Computed values

Formula  Symmetry  Functional  CIE L*  a* (CIELAB colour)  CIELAB yellow-blue coordinate b*  Colour coordinate C* (CIELAB)
Ca3Rh2Zn9  Immm  DFT (r2SCAN)  85  -2  9  9
Hf2Zr3Rh2  C2/m, monoclinic  DFT (r2SCAN)  79  -1  2  2
Ca2Mg3Ag  P63/mmc, hexagonal  DFT (r2SCAN)  92  -3  11  11
ordered Ta0.5Nb0.5W  P4/mmm, tetragonal  DFT (r2SCAN)  77  4  0.00  4
CeRu3Si2  P6/mmm, hexagonal  DFT (r2SCAN)  77  5  0.00  5
ScAl7  Fm-3m, cubic  DFT (r2SCAN)  90  0.00  2  2
Hf2ZnN  Cmcm  DFT (r2SCAN)  78  -1  3  3
BaCaPd2Ga2  P-3m1  DFT (r2SCAN)  86  -4  13  13